{"formula": "monoclinic MgCuOF2", "sg": "P2/m", "xc": "r2SCAN", "largest local moment [μ_B]": 0.60, "net magnetization [T]": 0.00, "energy of the lowest non-ferromagnetic order relative to the ferromagnetic state [meV per magnetic atom]": -45}
{"formula": "orthorhombic MnNb2B4", "sg": "Immm", "case": "(015) surface plane", "xc": "r2SCAN", "workfunction [eV]": 4.72}